Calculated properties

Calculations on a Hg-on-In substitution (HgIn) (site 1 of 4) in In4GaAl2N7 (space group Cm) (1 in 8) with DFT (PBEsol) (remark: doubtful) yield a total spin moment per cell of 0.278 Bohr magnetons and a largest local spin magnetic moment μ_spin of 0.069 Bohr magnetons.

With PBEsol+U, we obtain for a Fe-on-Zr substitution (FeZr) in c-trizirconium tetranitride (space group I-43d) (1 in 12) (remark: doubtful: the moment doesn't fit the electron count, so bands are partly filled on this k-mesh) a total spin moment per cell of 5.105 Bohr magnetons and a largest local spin magnetic moment μ_spin of 4.011 Bohr magnetons.

With MACE-MPA-0 (machine-learned potential), we obtain for a neutral Co-on-Pt antisite in Ca2CoPtN (space group P4/mmm) (30-atom cell, from the pure elements) a ΔEf of 2.8 eV.

With vdW-DF-cx, we obtain for HfTa2WC4 (space group Cm) a ΔEf of -0.6 eV atom⁻¹.

Calculations on the CoNi4Cu5(110) surface (space group C2/m) (10.1 Å film) with DFT (PBEsol) yield a work function φ of 4.8 eV.

With r²SCAN+SOC, we obtain for the BaPdZn2(11-20) surface (space group R3m) (6.6 Å film) a work function φ of 2.9 eV.

Calculations on Ga6N3As2Sb (space group Cm) with DFT (PBEsol) yield an a of 12.04 Å, a unit-cell parameter b of 3.584 Å and a unit-cell edge length c of 10.47 Å.

Calculations on NiAl7 (space group Fm-3m) with DFT (LDA) yield a N(E) within ~0.4 eV of EF of 0.431 states/eV per atom.

With DFT (PBEsol), we obtain for the Zr6PdSe2(10-10) surface (space group P-62m) (19.3 Å film) a work function φ of 3.6 eV.

Calculations on Hf3Ru2Ir (space group P4/mmm) with DFT (PBEsol) yield a lowest Γ-point phonon frequency excluding acoustic modes (imaginary reported as negative) of 71.17 cm^-1.

With hybrid DFT (HSE06), we obtain for CaTaNbRu3 (space group I4/mmm) a N(E) within ~0.4 eV of EF of 0.333 states/eV per atom, a VRH shear modulus G of 91.66 GPa, a VRH Young's modulus of 229.2 GPa, a highest Γ-point phonon frequency of the simulation cell of 269.4 cm^-1, a polycrystalline Poisson's ratio ν (Hill average) of 0.250 and a polycrystalline longitudinal sound velocity of 5.250 km/s.

Calculations on TiV2Ir (space group Ama2) with vdW-DF-C09 (remark: doubtful: it includes the strain energy of another functional's geometry) yield a ΔEf of -0.5 eV atom⁻¹.

With DFT (LDA), we obtain for the (001) surface of Zr5S2 (space group C2/c) (12.7 Å film) (remark: doubtful: it includes the strain energy of another functional's geometry) a surface energy σ of 1.9 J m⁻².

With r²SCAN+SOC, we obtain for the neutral N interstitial (N_i) in Ba8Sb5Te (space group I-4) (28-atom cell) a N(E) within ~0.4 eV of EF of 0.599 states/eV per atom.

Calculations on the (001) surface of SrPdP (space group P213) (12.7 Å film) with BEEF-vdW yield a work function φ of 3.8 eV.

Measurements on CsAgCl2 (Cmcm) find an optical gap of 4.38 eV (powder, indirect, microcrystals grown with NaCl additive (Na/Ag = 0.5), Tauc plot). Calculations on tetragonal CsAgCl2 with HSEsol yield a calculated energy gap of 3.4 eV.

With DFT (r2SCAN), we obtain for a neutral Ca-on-Sr antisite in SrCaSi (space group F-43m) (24-atom cell) an average outward breathing displacement of the defect's nearest neighbours of -0.051 Å and a max. displacement of host atoms of 0.051 Å.

Calculations on the Sr2Mg6Sn3(10-10) surface (space group P-62m) (14.9 Å film) with DFT (PBEsol) yield a N(E) within ~0.2 eV of EF of 0.334 states/eV per atom.

With DFT (PBEsol), we obtain for AgTaSe2S (space group Cmc2_1) a ΔEf of -0.6 eV atom⁻¹.

Calculations on the (11-20) surface of BaAuO2 (space group P63/mmc) (6.3 Å film) with hybrid DFT (HSE06) (remark: doubtful: it includes the strain energy of another functional's geometry) yield a surface energy σ of 0.3 J m⁻².

Calculations on a Ta-on-Ru substitution (TaRu) in Ru2B3 (space group P6_3/mmc) (1 in 16) with hybrid DFT (HSE06) yield a substitution energy E_sub of 0.7 eV.

Calculations on In2SnO5 (space group Cmcm) with MACE-MPA-0+D3(BJ) (machine-learned potential) yield a VRH shear modulus G of 49.02 GPa, a VRH Young's modulus of 131.9 GPa, a polycrystalline Poisson's ratio ν (Hill average) of 0.345, a polycrystalline longitudinal sound velocity of 5.802 km/s, an aggregate shear-wave velocity VS of 2.819 km/s and a θD from the mean sound velocity of 387.5 K.

With PBEsol+DMFT, we obtain for copper(I) tetracyanoborate (space group P-43m) a calculated energy gap of 5.7 eV.

With hybrid DFT (HSE06), we obtain for the ordered AlP0.25As0.25Sb0.5(010) surface (space group Cm) (4.1 Å film) a calculated lowest direct band-gap energy E_dir of 2.529 eV.